Computed values

- LiCo2Si [Fm-3m], on the lattice of LiRh2Si: PBEsol average DOS within approximately ±0.2 eV of the Fermi level 0.811 states/eV per atom, average electron speed at the Fermi level 3.017 10⁵ m/s, maximum atom-resolved spin moment 0.000 μ_B
- VCoSi [F-43m]: PET-OMat-S (machine-learned potential) lowest zone-centre optic mode frequency (negative when imaginary) 295.3 cm^-1, direction-averaged lattice contribution to the thermal conductivity at 300 K 44.61 W/m-K, orientation-averaged phonon thermal conductivity at 300 K for isotopically pure material 45.12 W/m-K
- Rb2SeBr4 [I4/mmm], +2% biaxial strain in the (110) plane: PBEsol (remark: without LO-TO splitting) highest phonon wavenumber at q = 0 (without LO–TO splitting) 180 cm^-1
- Sn5PbAs6 [Cm]: HISS calculated bandgap 0.4 eV
- BaAl2Si2 [I4/mmm]: HSE06 average DOS within approximately ±0.2 eV of the Fermi level 0.204 states/eV per atom
- CaZn7O8 [P3m1]: PBEsol formation energy per atom -1.6 eV/atom
- YRhCoP2 [I-4m2]: r2SCAN (remark: not the ground state; without LO-TO splitting) highest phonon wavenumber at q = 0 (without LO–TO splitting) 401 cm^-1
- PbB2SnO6 [R-3], [0001] axis strained uniaxially by +1%: r2SCAN a-axis lattice constant 4.967 Å, c-axis length 17.10 Å, ρ_calc 6.046 g/cc, nearest-neighbor distance averaged over all atoms 1.564 Å, d_min(B–first shell) 1.376 Å, longest B–X distance (X = first-shell neighbor) 1.376 Å
- MnGa2S2Se2 [P1]: SevenNet-l3i5 (machine-learned potential) volume per atom 24 A^3/atom
- CaNi2P2 [I4/mmm]: PBEsol compression modulus 131 GPa
- Na4H4TeS3 [P1]: r2SCAN volume per atom 18 A^3/atom
- CsKOsO4 [I-4], on the lattice of CsRbOsO4: SCAN+rVV10 calculated minimum direct band gap 1.755 eV